Relaxed structures from a DFT study of these cases:
- interstitial I in CoSi (P213); I takes a site of Si and pushes that atom out
- a neutral Co vacancy in CoSi (P213)
- I trapped at a vacancy of Co in CoSi (P213)
- a neutral Si vacancy in CoSi (P213)
- I trapped at a vacancy of Si in CoSi (P213)
- I migration by the interstitial mechanism in CoSi (P213); at rest I takes a site of Si and pushes that atom out

They can include metastable forms, forms that only their symmetry keeps from distorting, and reference structures, such as a clean host or a free molecule. Many lattices were held, and may come from another functional. Learned potentials proposed many of the starting structures, and made any amorphous part.

A supercell (64 Co, 1 I and 64 Si atoms), relaxed in r2SCAN:
129
Lattice="8.7669 0 8.7669 0 8.7669 8.7669 0 -8.7669 8.7669" pbc="T T T"
Co 1.518 -0.64 2.827
Si 0.661 1.504 2.871
Co 0.668 -3.725 5.024
Co 0.582 0.646 5.026
Si 1.479 -1.509 5.076
Si 1.483 2.888 5.058
Si 4.771 0.257 5.34
Co 3.688 -1.558 5.976
Si 2.614 0.78 5.969
Co 1.541 -5.021 7.214
Co 5.924 -0.674 7.172
Co 1.539 3.742 7.218
Si 0.69 -2.872 7.269
Co 1.506 -0.666 7.255
Si 0.618 1.513 7.295
Si 0.702 5.874 7.274
Si 4.898 1.663 7.648
Co 2.827 -2.842 8.12
Si 3.674 -0.685 8.104
Si 3.651 3.759 8.091
Co 2.76 1.555 8.167
Co 0.631 -8.127 9.403
Si 1.498 -5.879 9.438
Co 0.636 -3.745 9.404
Co 5.013 -3.713 9.389
Co 0.673 0.627 9.405
Co 0.65 5.031 9.411
Si 1.498 7.258 9.447
Si 1.508 -1.525 9.456
Si 5.889 -1.519 9.451
Co 5.023 0.592 9.496
Si 1.501 2.892 9.459
Si 5.937 2.907 9.492
Co 3.693 -5.869 10.257
Si 2.862 -3.686 10.261
Co 8.127 -1.554 10.323
Co 3.724 -1.541 10.313
Si 2.87 0.68 10.303
Si 7.267 0.675 10.289
Co 3.754 2.828 10.305
Si 2.883 5.07 10.269
Co 5.945 -4.908 11.522
Co 1.531 -5.033 11.59
Si 0.697 -2.888 11.629
Si 5.059 -2.816 11.616
Co 1.569 -0.667 11.599
Co 5.944 -0.646 11.61
Si 0.746 1.502 11.609
Co 1.579 3.745 11.58
Co 5.94 3.728 11.606
Si 5.06 5.843 11.648
Si 0.684 5.893 11.64
Si 5.077 1.508 11.656
Si 3.599 7.945 12.415
Co 2.776 -7.239 12.518
Si 3.609 -4.98 12.501
Co 2.826 -2.809 12.49
Co 7.216 -2.835 12.521
Si 3.709 -0.675 12.47
Si 8.069 -0.692 12.468
Co 7.218 1.548 12.509
Co 2.869 1.561 12.494
Si 3.716 3.688 12.455
Si 8.091 3.677 12.457
Co 2.813 5.885 12.512
Si 6.099 -5.361 13.678
Co 0.657 -3.753 13.781
Co 4.959 -3.59 13.782
Si 1.551 -1.532 13.841
Si 5.897 -1.471 13.845
Co 0.793 0.627 13.753
Co 5.033 0.646 13.795
Si 1.552 2.892 13.819
Si 5.894 2.861 13.829
Co 5.021 4.988 13.807
Si 5.984 7.034 13.868
Co 8.198 -5.848 14.649
Co 6.053 -7.071 14.74
Co 3.706 -5.939 14.69
Si 2.856 -3.678 14.668
Si 7.322 -3.614 14.734
Co 3.736 -1.522 14.722
Co 8.118 -1.526 14.708
Si 2.911 0.689 14.666
Si 7.238 0.69 14.667
Co 3.754 2.837 14.699
Co 8.12 2.824 14.699
Si 2.872 5.041 14.661
Si 7.294 5.007 14.655
Co 5.897 -4.952 16.044
Co 1.55 -0.64 15.983
Co 5.932 -0.625 16.006
Si 0.726 1.547 16.038
Si 5.068 1.515 16.023
Co 5.933 3.749 15.961
Si 5.054 5.88 16.028
Si 5.058 -2.831 16.054
Si 8.078 -5.074 16.843
Si 3.689 3.713 16.831
Si 8.087 3.704 16.843
Co 7.27 -7.254 16.924
Co 2.828 -2.817 16.899
Co 7.22 -2.828 16.91
Si 3.697 -0.668 16.853
Si 8.077 -0.69 16.857
Co 7.207 1.544 16.909
Co 2.84 1.558 16.874
Co 7.215 5.93 16.883
Si 8.093 8.036 16.885
Si 5.912 2.96 18.12
Co 5.024 -3.728 18.19
Si 5.899 -1.509 18.228
Co 5.044 0.646 18.163
Si 7.268 -3.708 19.041
Si 7.368 0.625 19.026
Si 2.797 0.673 18.97
Si 7.282 5.098 19.011
Co 8.129 -5.94 19.071
Co 3.743 -1.552 19.064
Co 8.134 -1.565 19.074
Co 8.134 2.839 19.065
Co 5.959 -0.779 20.447
I 5.138 1.53 20.437
Co 7.278 -2.898 21.25
Si 8.137 -0.725 21.234
Si 8.176 3.733 21.163
Co 7.402 1.528 21.266
Co 8.183 -1.644 23.462
Si 7.674 0.492 23.51

A supercell (63 Co, 1 I and 64 Si atoms), relaxed in r2SCAN:
128
Lattice="8.7669 0 8.7669 0 8.7669 8.7669 0 -8.7669 8.7669" pbc="T T T"
Si 0.665 1.749 2.884
I 1.373 -0.813 3.014
Co 0.628 0.593 4.98
Co 0.632 -3.792 5.079
Si 1.527 2.88 5.074
Si 1.525 -1.714 5.431
Co 3.765 -1.551 5.942
Si 2.882 0.675 5.885
Co 1.547 -5.033 7.227
Co 5.934 -0.643 7.225
Co 1.549 3.734 7.217
Si 0.678 5.871 7.223
Si 0.627 -2.919 7.339
Co 1.547 -0.603 7.287
Si 0.687 1.523 7.268
Si 5.068 1.509 7.271
Co 2.825 -2.827 8.117
Si 3.708 -0.679 8.095
Co 2.838 1.55 8.124
Si 3.7 3.688 8.082
Si 1.5 7.242 9.213
Co 0.658 -8.093 9.424
Co 0.636 -3.739 9.431
Co 5.024 -3.734 9.397
Si 5.882 -1.504 9.437
Co 5.026 0.647 9.41
Co 0.638 0.652 9.416
Si 1.511 2.865 9.442
Si 5.878 2.877 9.45
Co 0.64 5.018 9.385
Si 1.521 -5.862 9.45
Si 1.507 -1.504 9.467
Co 3.763 -5.903 10.315
Si 2.881 -3.684 10.261
Co 3.734 -1.553 10.308
Si 2.877 0.687 10.272
Si 7.265 0.691 10.284
Co 3.74 2.835 10.313
Si 2.865 5.075 10.269
Co 8.17 -1.563 10.367
Co 1.572 -4.97 11.612
Co 5.925 -5.035 11.603
Si 0.683 -2.859 11.648
Si 5.04 -2.895 11.637
Co 1.552 -0.639 11.599
Co 5.862 -0.644 11.562
Si 0.686 1.492 11.643
Si 5.055 1.517 11.638
Co 1.587 3.671 11.603
Co 5.925 3.743 11.601
Si 0.48 5.53 11.626
Si 5.07 5.885 11.623
Co 2.864 -7.232 12.492
Si 3.707 -5.063 12.469
Co 7.165 -2.887 12.518
Co 2.831 -2.831 12.512
Si 3.682 -0.684 12.464
Co 2.842 1.543 12.511
Co 7.208 1.574 12.51
Si 3.713 3.691 12.462
Si 8.061 3.738 12.472
Co 2.784 5.979 12.521
Si 3.939 8.075 12.484
Si 7.718 -0.666 12.672
Co 5.069 -8.103 13.83
Si 5.883 -5.9 13.846
Co 5.016 -3.759 13.802
Co 0.644 -3.741 13.789
Si 1.502 -1.508 13.818
Co 0.638 0.64 13.79
Co 5.034 0.634 13.786
Si 5.893 2.884 13.835
Co 5.028 5.031 13.781
Si 5.811 -1.564 13.878
Si 1.513 2.849 13.854
Si 5.928 7.254 13.856
Si 2.873 -3.712 14.647
Si 2.888 0.69 14.644
Co 3.738 -5.94 14.697
Co 8.115 -5.941 14.717
Si 7.237 -3.721 14.679
Co 3.719 -1.554 14.698
Si 7.241 0.723 14.706
Co 3.754 2.833 14.692
Co 8.136 2.838 14.695
Si 2.915 5.02 14.675
Si 7.26 5.069 14.657
Co 8.071 -1.558 14.751
Co 1.539 -0.619 15.93
Co 5.923 -5.036 15.994
Si 5.058 -2.887 16.034
Co 5.923 -0.644 15.992
Si 0.681 1.515 16.022
Si 5.072 1.513 16.02
Co 5.936 3.745 15.981
Si 5.074 5.891 16.024
Co 2.855 -2.871 16.848
Si 3.7 -0.67 16.821
Si 3.704 3.706 16.845
Si 8.082 3.702 16.843
Si 8.077 8.102 16.847
Co 7.22 -7.22 16.899
Si 8.071 -5.074 16.859
Co 7.2 -2.843 16.9
Si 8.063 -0.678 16.877
Co 2.836 1.572 16.862
Co 7.224 1.562 16.892
Co 7.221 5.945 16.888
Co 5.018 -3.739 18.179
Si 5.895 -1.51 18.21
Co 5.055 0.645 18.154
Si 5.897 2.881 18.213
Si 7.246 -3.687 19.043
Si 2.938 0.746 18.979
Si 7.273 0.698 19.036
Si 7.212 5.051 19.003
Co 8.086 -5.888 19.062
Co 8.126 -1.553 19.086
Co 3.727 -1.533 19.052
Co 8.13 2.843 19.092
Co 5.988 -0.652 20.345
Si 5.095 1.508 20.395
Si 8.099 -0.689 21.234
Co 7.216 -2.83 21.273
Co 7.219 1.528 21.281
Si 8.039 3.62 21.29
Si 7.271 0.682 23.438
Co 8.128 -1.547 23.468

A supercell (63 Co, 1 I and 64 Si atoms), relaxed in r2SCAN:
128
Lattice="8.7669 0 8.7669 0 8.7669 8.7669 0 -8.7669 8.7669" pbc="T T T"
Si 0.598 1.626 2.928
Si 1.379 -0.812 3.005
Co 0.649 0.522 4.927
Co 0.635 -3.778 5.08
Si 1.517 2.874 5.072
Si 1.49 -1.623 5.289
Si 2.889 0.666 5.919
Co 3.747 -1.555 5.959
Co 1.535 -5.012 7.21
Co 5.94 -0.639 7.227
Co 1.553 3.732 7.211
Si 0.685 5.871 7.237
Si 0.65 -2.882 7.3
Co 1.545 -0.624 7.261
Si 0.694 1.508 7.258
Si 5.074 1.509 7.269
Co 2.829 -2.819 8.12
Si 3.708 -0.681 8.1
Co 2.841 1.546 8.124
Si 3.701 3.69 8.077
Si 1.455 7.174 9.334
Si 1.463 -5.767 9.392
Co 0.618 -3.695 9.421
Co 5.05 -3.715 9.394
Co 0.646 0.646 9.412
Co 5.027 0.65 9.412
Si 1.511 2.859 9.443
Si 5.881 2.883 9.45
Co 0.636 5 9.405
Co 0.587 -8.141 9.467
Si 1.506 -1.497 9.466
Si 5.893 -1.497 9.451
Co 3.821 -5.808 10.298
Si 2.873 -3.666 10.268
Co 3.74 -1.545 10.313
Si 2.877 0.685 10.274
Si 7.231 0.698 10.294
Co 3.738 2.835 10.31
Si 2.857 5.04 10.262
Co 8.224 -1.542 10.439
Co 1.559 -5.024 11.599
Co 5.947 -5.017 11.617
Si 0.68 -2.869 11.646
Si 5.048 -2.888 11.639
Co 1.55 -0.642 11.601
Co 5.89 -0.646 11.583
Si 0.694 1.494 11.645
Si 5.051 1.516 11.64
Co 1.568 3.699 11.606
Co 5.924 3.748 11.598
Si 5.065 5.887 11.634
Si 0.568 5.671 11.662
Si 3.696 -5.069 12.483
Co 7.18 -2.887 12.516
Co 2.824 -2.842 12.501
Si 3.685 -0.686 12.457
Co 2.838 1.548 12.504
Co 7.191 1.555 12.514
Si 3.7 3.701 12.457
Si 8.062 3.723 12.467
Co 2.713 6.032 12.502
Co 2.817 -7.275 12.563
Si 7.862 -0.702 12.583
Si 3.818 8.031 12.552
Co 5.054 -8.108 13.815
Co 5.02 -3.757 13.795
Co 0.642 -3.747 13.785
Si 1.505 -1.511 13.828
Si 5.851 -1.542 13.841
Co 0.649 0.633 13.802
Co 5.031 0.637 13.778
Si 1.512 2.856 13.847
Si 5.894 2.896 13.821
Co 5.008 5.042 13.771
Si 5.901 -5.891 13.856
Si 5.914 7.26 13.856
Si 2.873 -3.715 14.645
Si 2.884 0.681 14.625
Co 3.739 -5.944 14.697
Co 8.122 -5.939 14.716
Si 7.243 -3.715 14.675
Co 3.731 -1.573 14.654
Co 8.071 -1.557 14.737
Si 7.258 0.695 14.669
Co 8.147 2.817 14.684
Co 3.757 2.859 14.674
Si 2.886 5.057 14.66
Si 7.266 5.075 14.651
Co 5.923 -5.035 15.994
Si 5.067 -2.896 16.017
Co 5.942 -0.657 15.971
Co 1.552 -0.633 15.984
Si 0.668 1.505 16.029
Si 5.113 1.528 15.968
Co 5.955 3.763 15.964
Si 5.088 5.905 16.024
Si 3.76 -0.728 16.727
Co 2.854 1.629 16.767
Si 8.097 3.702 16.83
Si 3.72 3.758 16.805
Co 7.22 -7.22 16.904
Si 8.062 -5.058 16.851
Co 2.851 -2.855 16.864
Co 7.202 -2.837 16.898
Si 8.071 -0.68 16.87
Co 7.244 1.565 16.867
Co 7.234 5.955 16.91
Si 8.079 8.092 16.852
Co 5.151 0.663 18.098
Co 5.014 -3.738 18.179
Si 5.889 -1.524 18.221
Si 5.949 2.921 18.198
Si 7.243 -3.685 19.045
Si 7.293 0.692 19.046
I 2.954 0.762 18.963
Si 7.249 5.067 19.032
Co 8.103 -5.904 19.068
Co 3.684 -1.605 19.1
Co 8.116 -1.542 19.094
Co 8.14 2.84 19.089
Co 5.934 -0.64 20.359
Si 5.191 1.569 20.454
Si 8.09 -0.687 21.238
Co 7.211 -2.825 21.276
Co 7.263 1.539 21.299
Si 8.077 3.659 21.268
Si 7.273 0.681 23.442
Co 8.133 -1.55 23.474

A supercell (64 Co, 1 I and 63 Si atoms), relaxed in r2SCAN:
128
Lattice="8.7669 0 8.7669 0 8.7669 8.7669 0 -8.7669 8.7669" pbc="T T T"
Co 1.589 -0.709 2.837
I 0.688 1.502 2.881
Co 0.636 -3.748 5.024
Si 1.514 -1.541 5.096
Co 0.644 0.602 5.093
Si 1.566 2.93 5.178
Co 3.748 -1.558 5.941
Si 2.903 0.677 5.924
Co 1.551 -5.01 7.189
Co 1.552 -0.647 7.223
Co 5.932 -0.64 7.218
Si 0.684 -2.874 7.259
Si 0.684 1.515 7.286
Si 5.066 1.506 7.257
Co 1.551 3.764 7.259
Si 0.683 5.9 7.268
Co 2.83 -2.835 8.125
Si 3.693 -0.695 8.085
Co 2.831 1.554 8.131
Si 3.7 3.703 8.094
Co 0.647 -8.134 9.369
Si 1.538 -5.805 9.352
Co 0.635 -3.724 9.403
Co 5.019 -3.749 9.407
Si 5.873 -1.52 9.45
Co 0.64 0.639 9.412
Co 4.996 0.639 9.393
Si 5.867 2.886 9.436
Co 0.634 5.03 9.415
Si 1.505 7.245 9.44
Si 1.506 -1.504 9.455
Si 1.503 2.876 9.462
Si 7.159 0.652 10.188
Co 3.733 -5.943 10.313
Si 2.879 -3.689 10.271
Co 3.739 -1.553 10.321
Co 8.121 -1.543 10.327
Si 2.866 0.685 10.277
Co 3.737 2.831 10.316
Si 2.874 5.064 10.274
Co 1.557 -4.987 11.607
Co 5.927 -5.032 11.594
Si 0.679 -2.858 11.646
Si 5.057 -2.885 11.643
Co 1.55 -0.641 11.602
Co 5.926 -0.644 11.604
Si 0.684 1.506 11.644
Si 5.048 1.504 11.639
Co 1.551 3.738 11.6
Co 5.914 3.747 11.595
Si 0.675 5.864 11.643
Si 5.064 5.891 11.644
Co 2.9 -7.221 12.548
Si 3.712 -5.057 12.466
Co 7.193 -2.876 12.511
Co 2.829 -2.834 12.513
Si 8.027 -0.795 12.526
Si 3.692 -0.687 12.466
Co 2.831 1.548 12.509
Co 7.176 1.543 12.517
Si 3.694 3.695 12.466
Si 7.995 3.798 12.498
Co 2.837 5.927 12.511
Si 3.732 8.054 12.474
Co 5.03 -8.128 13.797
Si 5.893 -5.891 13.834
Co 0.644 -3.736 13.794
Co 5.019 -3.746 13.797
Si 1.506 -1.503 13.837
Si 5.874 -1.521 13.841
Co 0.642 0.641 13.791
Co 5.024 0.637 13.789
Si 1.506 2.874 13.825
Si 5.879 2.879 13.839
Co 5.025 5.025 13.79
Si 5.892 7.265 13.845
Co 3.753 -5.922 14.716
Co 8.126 -5.933 14.697
Si 2.881 -3.684 14.671
Si 7.254 -3.711 14.66
Co 8.112 -1.566 14.713
Co 3.738 -1.548 14.698
Si 2.877 0.684 14.653
Si 7.247 0.685 14.671
Co 3.743 2.829 14.699
Co 8.133 2.836 14.693
Si 2.885 5.065 14.652
Si 7.257 5.084 14.67
Co 5.924 -5.024 15.979
Si 5.067 -2.877 16.027
Co 1.553 -0.638 15.984
Co 5.936 -0.647 15.979
Si 0.686 1.511 16.009
Si 5.075 1.507 16.017
Co 5.939 3.743 15.979
Si 5.069 5.888 16.029
Si 8.071 -5.053 16.827
Si 3.711 -0.691 16.834
Si 3.71 3.7 16.833
Si 8.078 8.078 16.839
Co 7.21 -7.211 16.874
Co 2.837 -2.829 16.895
Co 7.214 -2.829 16.883
Si 8.081 -0.684 16.853
Co 2.834 1.546 16.886
Co 7.222 1.556 16.887
Si 8.08 3.702 16.854
Co 7.214 5.938 16.899
Co 5.019 -3.734 18.174
Si 5.901 -1.51 18.214
Co 5.066 0.639 18.153
Si 5.894 2.877 18.215
Co 8.068 -5.878 19.028
Si 7.243 -3.677 19.031
Si 2.985 0.624 18.987
Si 7.269 0.687 19.041
Si 7.255 5.063 19.04
Co 3.756 -1.564 19.072
Co 8.123 -1.547 19.086
Co 8.126 2.831 19.086
Co 5.938 -0.641 20.363
Si 5.093 1.506 20.401
Si 8.083 -0.675 21.232
Si 8.081 3.688 21.23
Co 7.2 -2.806 21.278
Co 7.219 1.55 21.278
Si 7.262 0.684 23.421
Co 8.128 -1.549 23.469
